First-principles data

crystal & symmetry & case & theory & theoretical band gap [eV] \\
\hline
Sn2HfIn4O12 & P1 & - & MVS & 2.8 \\
RuNi4Al5 & C2/m & (100) surface, 11.8 Å film & r²SCAN & 0.0 \\
ZnCu2Mg4 & R-3m & (0001) facet, film 21.1 angstroms in thickness & HSE & 0.0 \\
IrPTe & P213 & (001) facet, film 15.1 angstroms in thickness & GGA-PBEsol & 0.3 \\